Compound, Space group, Case, Functional, Remark, Net moment [μB per atom]
Ta2VFe3, "P6_3/mmc, #194", "(10-10) facet, film 4.2 angstroms in thickness", PBEsol+SOC, doubtful, 0.8